Computed values

crystal & symmetry & functional & remark & result & measured \\
\hline
fcc Ni & - & optB86b-vdW & - & elastic constant C12 171.0 GPa; elastic constant C44 135.4 GPa; largest spin moment on one atom 0.598 μB & C12 = 147.3 GPa (cubic, single crystal, 298 K), C44 = 118.5 GPa (single crystal, magnetically saturated), ordered moment = 0.6 μB (fcc, for Ni, 0 K, neutron diffraction) \\
fcc Fe & Fm-3m & DFT (PBE) & not the ground state & elastic constant C12 150.9 GPa; elastic constant C44 185.4 GPa; largest spin moment on one atom 1.056 μB; Poisson's ratio (Hill average) 0.229; longitudinal speed of sound in a polycrystal 6.819 km/s; transverse speed of sound in a polycrystal 4.043 km/s & C12 = 122 GPa (fcc, 1428 K), C44 = 77 GPa (γ (fcc), single crystal, 1428 K, adiabatic, approximate), ordered moment = 0.7 μB (fcc, for Fe, metastable fcc phase); Fe (Im-3m): longitudinal speed of sound = 5.96 km/s (bulk (plate) velocity), transverse speed of sound = 3.23 km/s (polycrystal, 293 K); Fe (α, bcc, Im-3m): Poisson's ratio = 0.29 \\